the reaction CHCCHCC* → CHCCCC* + H* on Al/Ru-terminated RuAl(110); rev-vdW-DF2; C-H distance in the transition state (breaking bond): 1.68 Å; magnitude of the transition state's imaginary frequency (rigid slab): 1015 cm-1; net Bader charge on the adsorbate in the transition state: -2.33 e; zero-point correction to the forward barrier: -0.19 eV
the reaction Ir(hfac)(CO)2* → Ir(CF3C(O)CC(CF3)O)(CO)2* + H* on Ir(211) precovered with 1.1 hfac per nm², 1.82 nm² cell, hfac: hexafluoroacetylacetonate; rev-vdW-DF2; C-H distance in the transition state (breaking bond): 1.53 Å; magnitude of the transition state's imaginary frequency (rigid slab): 918 cm-1; net Bader charge on the adsorbate in the transition state: -0.68 e; zero-point correction to the forward barrier: -0.15 eV
reaction Cu(cod)* → Cu(cyclo[CCH2CH2CHCHCH2CH2CH])* + H* on Al/Cu-terminated θ-CuAl2(101), cod: 1,5-cyclooctadiene; rev-vdW-DF2; C-H distance in the transition state (breaking bond): 1.59 Å; magnitude of the transition state's imaginary frequency (rigid slab): 1120 cm-1; net Bader charge on the adsorbate in the transition state: -1.31 e; zero-point correction to the forward barrier: -0.20 eV
*CH3CH(CH3)OH → *CH3CH(CH2)OH + *H on CH2CHCH2*-precovered Rh(111), 3.0 CH2CHCH2* nm⁻², A = 1.01 nm²; rev-vdW-DF2; C-H distance in the transition state (breaking bond): 1.53 Å; magnitude of the transition state's imaginary frequency (rigid slab): 951 cm-1; net Bader charge on the adsorbate in the transition state: -0.10 e; zero-point correction to the forward barrier: -0.17 eV
elementary step (CH3)2NNH2* ⟶ CH3N(CH2)NH2* + H* on a Ru(0001) surface precovered with 4-isopropyltoluene at 0.6 nm⁻², 1.59 nm² cell, cymene: p-cymene; rev-vdW-DF2; C-H distance in the transition state (breaking bond): 1.45 Å; magnitude of the transition state's imaginary frequency (rigid slab): 950 cm-1; net Bader charge on the adsorbate in the transition state: -0.01 e; zero-point correction to the forward barrier: -0.16 eV
reaction Co(EtCp)2* → Co(cyclo[C(CHCH3)CHCHCHCH])(EtCp)* + H* on Si-terminated CoSi2(111) precovered with 4.0 CH3 per nm², A = 1.49 nm²; rev-vdW-DF2; C-H distance in the transition state (breaking bond): 1.76 Å; magnitude of the transition state's imaginary frequency (rigid slab): 654 cm-1; net Bader charge on the adsorbate in the transition state: 0.12 e; zero-point correction to the forward barrier: -0.22 eV
bond scission in adsorbed CH2CN yielding CHCN* + H* on the Ni/Si termination of NiSi(010) (Miller indices for b < a < c); rev-vdW-DF2; C-H distance in the transition state (breaking bond): 1.60 Å; magnitude of the transition state's imaginary frequency (rigid slab): 1124 cm-1; net Bader charge on the adsorbate in the transition state: -1.44 e; zero-point correction to the forward barrier: -0.19 eV